DFT results

At the DFT (PBEsol) level, TaW2 [Fmmm] (constrained to the W2Mo lattice) shows a mean nearest-neighbour distance of 2.697 Å and a mean distance d_avg of the 8 nearest atoms from the Ta site of 2.738 Å.